First-principles data

## MoFeRa2O6 in I4/mmm
r2SCAN results
remark: the magnetic order is undecided
magnetization M: 0.40 μ_B/atom

## NaMn4As3 in P4/mmm
PBE results
formation energy: -0.17 eV/atom